DFT results

crystal & space group & theory & computed band gap Eg [eV] & experiment \\
\hline
ZnV2O & Cmcm, orthorhombic & hybrid DFT (HSE06) & 0.00 & - \\
WZr2Si2 & P4/mbm, tetragonal & rev-vdW-DF2 & 0.00 & - \\
InAg3AuNi & P-6m2, hexagonal & PBEsol+SOC & 0.00 & - \\
anatase TiO2 & I41/amd & PBE0 & 4.44 & band gap 3.2 eV (anatase) \\